Simulation summary

compound	system	method	remark	isotropic ²⁹Si hyperfine coupling a [MHz]	axial ²⁹Si hyperfine coupling b (A∥ = a + 2b) [MHz]
4H-silicon carbide	pair made of a silicon antisite on the carbon site and fluorine at an interstitial site, 4H polytype, charge 0, spin 1/2, on the hexagonal site of C, about Cs symmetry, nucleus: Si with 3 C at 1.84 to 1.86 Å and 1 Si at 2.24 Å, 2.24 Å from the atom with the most spin	r2SCAN on HSE06 geometries	this charge is never the stable one; the isotropic part lacks core polarization	-111	-35.3